Calculated properties

When P-site As (AsP) (site 3 of 5) in In<sub>5</sub>Al<sub>2</sub>P<sub>5</sub>Sb<sub>2</sub> [R3m, rhombohedral] (doped with 6.67% arsenic) is calculated with DFT (r2SCAN), the lattice parameter a is 4.227 angstrom, the lattice constant c is 72.84 angstrom, the average distance from the dopant site to its 4 nearest neighbors is 2.637 angstrom and the volumetric strain based on volume per atom is 0.536 %.
When thorium disulfide [Fm-3m, cubic] is calculated with hybrid DFT (HSE06), the calculated max. energy gap near E<sub>F</sub> is 3.348 eV and the calculated energy separation between the highest filled and lowest empty states is 3.348 eV.